Simulation summary

W2Mo3N5 in P-6m2 / PBE (remark: doubtful) / density of states at the Fermi energy: 0.608 states/eV per atom
ordered Ta₀.₅Nb₀.₅N in P3m1, no. 156 / r2SCAN / density of states at the Fermi energy: 0.235 states/eV per atom / avg. Fermi velocity v_F: 3.229 10⁵ m/s
Co₄FePt₃ in I4/mmm, no. 139, +1% biaxial strain in the (001) plane / PBEsol / density of states at the Fermi energy: 1.143 states/eV per atom / maximum atom-resolved spin moment: 2.904 μB / mean in-plane normal stress in the tension-positive convention: 3.025 GPa
alpha-Fe / PBEsol / density of states at the Fermi energy: 0.949 states/eV per atom / avg. Fermi velocity v_F: 4.166 10⁵ m/s / spin polarization around the Fermi energy: 48.09 % / maximum atom-resolved spin moment: 2.158 μB [measured: ordered moment = 2.2 μB (bcc, for Fe, 0 K, neutron diffraction)]
O₅Sb₂Sn₂ in P3̄m1, no. 164, on the lattice of Ge2Sb2O5 / rVV10 / density of states at the Fermi energy: 0.114 states/eV per atom
CrFeGaZn in P4mm, no. 99 / PBE / density of states at the Fermi energy: 0.465 states/eV per atom / avg. Fermi velocity v_F: 2.637 10⁵ m/s / spin polarization around the Fermi energy: -30.32 % / maximum atom-resolved spin moment: 2.757 μB
CGe₃ in R3m, no. 160, at 8 GPa / LDA / density of states at the Fermi energy: 0.163 states/eV per atom / avg. Fermi velocity v_F: 5.668 10⁵ m/s
CoCuNiPt in Pmmm, no. 47, -1.5% biaxial strain in the (100) plane / PBE / density of states at the Fermi energy: 1.265 states/eV per atom / avg. Fermi velocity v_F: 2.753 10⁵ m/s / spin polarization around the Fermi energy: -59.79 % / maximum atom-resolved spin moment: 1.685 μB
ZrNbN2 in P3m1 / LDA / density of states at the Fermi energy: 0.809 states/eV per atom / avg. Fermi velocity v_F: 2.703 10⁵ m/s
S₂Te₂VW in P3m1, no. 156 / PBE+D3(BJ) / density of states at the Fermi energy: 0.277 states/eV per atom / spin polarization around the Fermi energy: -50.93 % / maximum atom-resolved spin moment: 0.644 μB
ReS₂Se₂Sn in P3m1, no. 156, -2% uniaxial strain along [11-20] / PBE+D3(BJ) / density of states at the Fermi energy: 0.474 states/eV per atom / strain energy: 1.349 meV per atom / σ_uniaxial (tensile > 0): -1.402 GPa
Ge₂NbTi in Amm2, no. 38 / PBE / density of states at the Fermi energy: 0.469 states/eV per atom / avg. Fermi velocity v_F: 5.478 10⁵ m/s